DFT results

Formula, Case, Functional, Remark, Result
GaN, "Zn_Ga-Zn_Ga associate, charge 0, spin 1, about Cs symmetry, nucleus: N with 2 Ga at 1.93 Å and 2 Zn at 2.06 Å, with the most spin", PBEsol on HSE06 geometries, probably depends on the cell's size, isotropic ¹⁴N hfcc 5.75 MHz; ¹⁴N anisotropic hyperfine constant b (A∥ = a + 2b) 5.52 MHz; ¹⁴N NQCC 1.09 MHz; Voronoi atomic spin population ρ 0.380 electrons
AlN, "S_N-Li_Al associate, charge +1, spin 1, about Cs symmetry, nucleus: N with 3 Al at 1.89 to 1.93 Å and 1 Li at 2.10 Å, with the most spin, mean of 2 alike", r2SCAN on HSE06 geometries, in a test radical the isotropic part was over 25% off the all-electron value, isotropic ¹⁴N hfcc 21.4 MHz; ¹⁴N anisotropic hyperfine constant b (A∥ = a + 2b) 17.1 MHz
hexagonal BN, "Si_B-Al_B associate, at the measured lattice, charge 0, spin 1/2, about C1 symmetry, nucleus: N with 3 B at 1.44 to 1.45 Å, 3.76 Å from the atom with the most spin", DD-PBE0 on HSE06 geometries, -, isotropic ¹⁴N hfcc 2.67 MHz; ¹⁴N anisotropic hyperfine constant b (A∥ = a + 2b) 0.52 MHz; ¹⁴N NQCC -0.10 MHz; Voronoi atomic spin population ρ 0.014 electrons